compound & case & method & remark & result \\
\hline
antipolar Pbca HfO2 with a cation-site La fraction of 6.25% and O-site vacancy fractions of 1.56% compensating plus 1.56% uncompensated & stress-free, one quasi-random Hf30La2O62 cell & r²SCAN & not checked against measurements & shortest pseudocubic lattice parameter 5.027 angstrom; middle pseudocubic lattice parameter 5.102 angstrom; longest cell edge in the pseudocubic setting 5.257 angstrom \\
m-ZrO2 & scandium at the zirconium position complexed with chlorine at the oxygen position, in its lowest form at each charge & DD-r2SCAN & not checked against measurements & relaxation volume for q = -1, EF at the VBM 6.8 Å3; relaxation volume ΔV_rel of the -1 charge state, Fermi energy at the conduction band edge 6.5 Å3 \\
reactant adduct in the vapor-phase protolysis step Ta(OH)2Cl3 + H2O → Ta(OH)3Cl2 + HCl & singlet & ωB97M-V//ωB97X-D3(BJ) & not checked against measurements & H(298 K) − ΣH(free reactants, 298 K) -77.1 kJ mol⁻¹ \\
0/−1 couple [CeF4(H2O)4]/[CeF4(H2O)3]⁻ in water, with H2O released & - & ωB97M-V/SMD//B3LYP-D4 with no outer waters and a literature proton hydration energy & this method missed its lab check; the method's mean absolute error on like measurements is 0.49 V & standard electrode potential relative to the standard hydrogen electrode (SHE) 0.60 V \\
polar Pca2_1 Hf0.5Zr0.5O2(001) slab between two RuAl(110) electrodes held at the same potential & 8 cation planes thick, ordered alloy, CsCl-type RuAl strained to fit the film, abrupt single-domain model, polarization counted from cubic fluorite, with 1/2 F added for each outermost cation at its top interface, polarized away from the top interface, at the interface that the polarization points away from & r2SCAN+rVV10 & not checked against measurements & areal density of contacts between hafnium in the film and aluminum in the electrode 3.8 per nm²; minimum Hf(film)–Al(electrode) interatomic distance d_min 3.13 angstrom; avg. contact length, film Hf to electrode Al 3.39 angstrom; areal density of contacts between zirconium in the film and aluminum in the electrode 3.8 per nm²; minimum Zr(film)–Al(electrode) interatomic distance d_min 3.17 angstrom; avg. contact length, film Zr to electrode Al 3.40 angstrom \\
Al vacancy near the SiO2/polar-Al0.25Ga0.75N interfaces & 5.8 Å into the Al0.25Ga0.75N from interface 1, the metal face, (0001), of Al0.25Ga0.75N against SiO2, at a site bonded to 4 N & r²SCAN & one site in one model; one charge is only metastable; the defect moves or rebonds away from this site; not converged with the cell's size; an unsure charge correction; the same calculation in HSE06 missed its lab check & ε(+4/+3) − E_VBM, Al0.25Ga0.75N -0.18 eV \\
amorphous indium-zinc oxide (2:1 In:Zn) & In atom (bonded to 4 O; 3.04 Å from the defect) at an O vacancy (charge +2; the missing O was bonded to 3 In and 1 Zn; nearest metals In at 2.3 Å, Zn at 2.4 Å, In at 2.7 Å, In at 2.8 Å and In at 3.0 Å) & HSE06 on r2SCAN geometries & such values missed their lab check, which had only other elements; a learned potential made the glass; includes a lasting rearrangement of the glass & quadrupole coupling constant C_Q of ¹¹⁵In -301 MHz \\
amorphous multicomponent oxide with In, Ga and Zn cations in a mole ratio of 5:1:6 & O atom (bonded to 2 In and 2 Zn; 3.77 Å from the defect) at interstitial H (charge -1; as a hydroxyl; nearest metals Zn at 2.3 Å, Zn at 2.4 Å, Zn at 2.5 Å, In at 2.9 Å and Zn at 2.9 Å) & HSE06 on r2SCAN geometries & such values missed their lab check; a learned potential made the glass; it may ionize in a larger cell; metals trap two of the electrons, and in HSE06 such forms are almost never as stable as charge +1; includes a lasting rearrangement of the glass & NQCC C_Q for ¹⁷O 3.98 MHz \\